spinel MnRh2O4 | hybrid DFT (HSE06) | calculated Eg 2.7 eV
C4N4S3 (Pbcn) | r²SCAN+rVV10 | volumetric mass density 1.96 g cm⁻³ | E_compound − E_competing phases 564 meV per atom | cohesion energy 4.84 eV atom⁻¹
tetragonal intermetallic Au8Cd (I4/mmm) | DFT (r2SCAN) | net magnetization 0.0 μ_B/atom
cubic vanadium iridium silicide V6IrSi (Pm-3) | DFT (r2SCAN) | net magnetization 0.0 μ_B/atom
tetragonal Mg5 Se1 Te4 (I4/mmm) | DFT (r2SCAN) | net magnetization 0.0 μ_B/atom
wolframite-type scandium tantalate | DFT (r2SCAN) | B0 190 GPa
tetragonal intermetallic Sc2InAl (P4/mmm) | DFT (r2SCAN) | calculated Eg 0.0 eV
Ho3ScO6 (R-3) | derived from HSE06 under pressure (with r²SCAN+rVV10's cells and pressures) (remark: 4f levels left out) | absolute value of dE_g/d ln V in HSE06 5.64 eV